With HSE06 on r2SCAN+rVV10 geometries, we obtain for the anatase modification of TiO2 (epitaxial (001) film fully strained on SrVO3, I41/amd phase) (remark: not checked against measurements) a computed energy band gap of 3.57 eV.

Calculations on (Ca, Hf)-codoped w-AlN with Ca on 8.33% and Hf on 8.33% of cation sites ((0001) film, ε_xx = ε_yy = -1%, single SQS cell (Al40Ca4Hf4N48)) with r2SCAN+rVV10 (remark: the same calculation in HSE06 missed its lab check) yield a computed energy band gap (counting any defect levels) of 2.87 eV.